First-principles data

1. intermediate in the gas-phase exchange of ligands between TaBr5 and AlCl3 to give TaBr4Cl and AlBrCl2, on the singlet surface, new bonds made with the old ones still present: PBE0-D3(BJ)//ωB97X-D3(BJ) (remark: not checked against measurements) relative enthalpy at 298 K (vs. separated reactants) -99.6 kJ/mol
2. intermediate in the gas-phase exchange of ligands between RhCl(CO)2 and Al(C2H5)3 to give Rh(C2H5)(CO)2 and Al(C2H5)2Cl, on the singlet surface, new bonds made with the old ones still present: PBE0-D3(BJ)//ωB97X-D3(BJ) (remark: not checked against measurements) relative enthalpy at 298 K (vs. separated reactants) -179.8 kJ/mol
3. exit-channel complex of the gas-phase Nb(CH3O)5 + Si2H6 → NbH(CH3O)4 + CH3OSiH2SiH3 ligand exchange, in the singlet electronic state: PW6B95-D3(BJ)//ωB97X-D3(BJ) (remark: not checked against measurements) relative enthalpy at 298 K (vs. separated reactants) -9.2 kJ/mol
4. reactant complex of the gas-phase abstraction Mo(N(CH3)2)4 + H → Mo(CH3NCH2)(N(CH3)2)3 + H2, multiplicity = 2: PW6B95-D3(BJ)//ωB97X-D3(BJ) (remark: not checked against measurements) relative enthalpy at 298 K (vs. separated reactants) -150.4 kJ/mol
5. product complex of the gas-phase reaction Zr(N(CH3)2)4 + Si(OH)(NH2)3 → Zr(OSi(NH2)3)(N(CH3)2)3 + HN(CH3)2, singlet; second reactant: a molecular model of a silanol on nitride; surface modeled: silicon nitride: PBE0-D3(BJ)//ωB97X-D3(BJ) (remark: not checked against measurements) relative enthalpy at 298 K (vs. separated reactants) -157.8 kJ/mol
6. reactant adduct in the vapor-phase ligand-exchange step IrCl3 + BH3 → IrHCl2 + BH2Cl, spin triplet: r2SCAN-D4//ωB97X-D3(BJ) (remark: not checked against measurements; strong spin-orbit coupling is left out) relative enthalpy at 298 K (vs. separated reactants) -156.6 kJ/mol
7. product complex of the gas-phase ligand exchange Ru(Me-amd)2(CO)2 + Al(CH3)3 → Ru(Me-amd)(CH3)(CO)2 + Al(Me-amd)(CH3)2, singlet; Me-amd: N,N'-dimethylacetamidinate: PBE0-D3(BJ)//ωB97X-D3(BJ) (remark: not checked against measurements) relative enthalpy at 298 K (vs. separated reactants) -175.6 kJ/mol
8. the reactant complex of the gas-phase insertion SiH(CH3)3 + SiHCl → CH3Si(CH3)2SiH2Cl, singlet: ωB97M-V//ωB97X-D3(BJ) (remark: not checked against measurements) relative enthalpy at 298 K (vs. separated reactants) -39.5 kJ/mol